According to r2SCAN+D4, monoclinic SCl4 [P2/c] has a net moment of 0.00 μB/atom.

According to DFT (r2SCAN), HgSc2O4 [C2/m] has a net moment of 0.00 μB/atom.

According to r2SCAN+U, monoclinic Pd5Mn2O12 [P2/m] has a net moment of 0.00 μB/atom.

According to r2SCAN+rVV10, trigonal HfSeS [P-3m1] has a net moment of 0.00 μB/atom.

According to DFT (r2SCAN), tetragonal CsBH4S4 [P4/n] has a net moment of 0.00 μB/atom.

At the DFT (r2SCAN) level, orthorhombic Li2Ge2Se5 [Cmc21] shows a net moment of 0.00 μB/atom.

At the r2SCAN+U level, tetragonal CoBa4O5 [P4/nmm] shows a net moment of 0.30 μB/atom.

According to DFT (r2SCAN), orthorhombic VCu2KS4 [Ama2] has a net moment of 0.00 μB/atom.

According to r2SCANh, rhombohedral SnBa2PoO6 [R-3] has a net moment of 0.00 μB/atom.

At the DFT (r2SCAN) level, tetragonal Pt2Os6Ta5Sc5 [P4mm] shows a net moment of 0.00 μB/atom.

According to r2SCAN+rVV10, orthorhombic SnCsBr3 [Pbam] has a net moment of 0.00 μB/atom.

According to DFT (r2SCAN), InCr5S8 [C2/m] has a net moment of 0.00 μB/atom.

According to DFT-PBE, orthorhombic Fe9Si [Cmmm] has a net moment of 1.82 μB/atom.

According to hybrid DFT (HSE06), zinc-blende ZnSe [F-43m] has a net moment of 0.00 μB/atom.

According to DFT (r2SCAN), cubic Ru4Na3Ge4 [I-43m] has a net moment of 0.00 μB/atom.

According to hybrid DFT (HSE06), monoclinic HfLuNS2 [P21/c] has a net moment of 0.00 μB/atom.

At the r2SCAN+D3 level, β-Ga2Se3 [Cc] shows a net moment of 0.00 μB/atom.

According to DFT (r2SCAN), monoclinic MnMgP2O7 [C2] has a net moment of 0.00 μB/atom.

According to hybrid DFT (HSE06), ThGe2O6 [C2/m] has a net moment of 0.00 μB/atom.

According to r2SCAN+rVV10, chalcopyrite MgGeAs2 has a net moment of 0.00 μB/atom.

According to r2SCAN+rVV10, orthorhombic TlI7 [P21212] has a net moment of 0.00 μB/atom.

According to DFT (r2SCAN), cubic NiCoTi2 [Fm-3m] has a net moment of 0.06 μB/atom.

At the r2SCAN+U level, II-Nb2Ni4O9 (remark: the magnetic order is undecided) shows a net moment of 0.00 μB/atom.

At the r2SCAN+rVV10 level, Sc2TeI2 [R-3m] shows a net moment of 0.00 μB/atom.

At the DFT (r2SCAN) level, rhombohedral Co5Fe12Y2 [R-3m] shows a net moment of 2.08 μB/atom.

Measurements on Tb3Fe5O12 (Ia-3d) find a saturation moment per atom of 0.91 μB (garnet, 0 K). According to r2SCAN+U, Tb3Fe5O12 [Ia-3d] (remark: 4f moments left out; the magnetic order is undecided) has a net moment of 0.25 μB/atom.

According to DFT-PBE, orthorhombic YBaAgS3 [Cmcm] has a net moment of 0.00 μB/atom.

According to r2SCAN+U, orthorhombic FeMnLiCl6 [Pnn2] has a net moment of 0.00 μB/atom.

At the r2SCAN+rVV10 level, triclinic RePdCl6 [P-1] shows a net moment of 0.00 μB/atom.

According to r2SCAN+rVV10, monoclinic CoLi2Br2Cl2 [Pm] has a net moment of 0.00 μB/atom.

At the r2SCAN+U+rVV10 level, monoclinic VSBr3 [P2/c] shows a net moment of 0.00 μB/atom.

According to DFT (r2SCAN), URh2In [I4/mmm] has a net moment of 0.56 μB/atom.